Calculated properties

N12 run on tetragonal YZnSbO in P4/nmm, no. 129, neutral interstitial antimony (Sb_i), 32-atom supercell finished: theoretical energy gap between occupied and unoccupied states = 0.000 eV
r2SCAN+D3(BJ) run on cubic Mg2LaAg in F-43m, no. 216, strontium atom occupying a lanthanum lattice site (Sr_La), on 1 of 8 sublattice sites finished: energy of substitution = 0.80 eV
PBEsol run on tetragonal Mg3Rh2Cu (101) in P4/mmm, no. 123, 11.9 Å thin film finished: mean density of states in a window of roughly ±0.2 eV centred on EF = 0.437 states/eV per atom
r2SCAN+rVV10 run on double perovskite Sr2AlNbO6, cobalt atom occupying an aluminum lattice site (Co_Al), on 1 of 4 sublattice sites finished: theoretical largest Eg near the Fermi energy = 2.080 eV, theoretical energy gap between occupied and unoccupied states = 2.080 eV
SevenNet-0 (machine-learned potential) run on monoclinic ZrSnO4 (001) in C2/c, no. 15, 7.6 Å thin film finished: surface energy = 1.00 J/m²
N12 run on tetragonal W3GeSi5 in I4mm, no. 107 (remark: doubtful: it includes the strain energy of another functional's geometry) finished: E_f = -0.52 eV per atom
HSE03 run on orthorhombic HfSn2SiO8 (001) in Immm, no. 71, 10.0 Å thin film finished: theoretical direct gap Eg,dir = 2.926 eV
PET-MAD-S 1.6 (machine-learned potential) run on Cd3ZnS2Se2 in Cmm2, neutral Cd-on-Zn antisite, 32-atom cell, from the pure elements finished: energy of formation = 0.28 eV